Calculated properties

| Crystal | Symmetry | Method | E_form [eV/atom] |
|---|---|---|---|
| ordered Mg0.8Cd0.2O | No. 12 | r2SCAN | -2.6 |